Calculated properties

* P replacing In near the interface of Al2O3 on In-terminated InP(001), 0.9 Å into the InP from interface 1, the upper cation-terminated (001) face of InP against Al2O3, at a site bonded to 3 O + 2 P: r2SCAN (remark: one site in one model; one charge is only metastable; the same calculation in HSE06 missed its lab check) energy of the 0/-1 transition level relative to the valence-band edge of InP 1.43 eV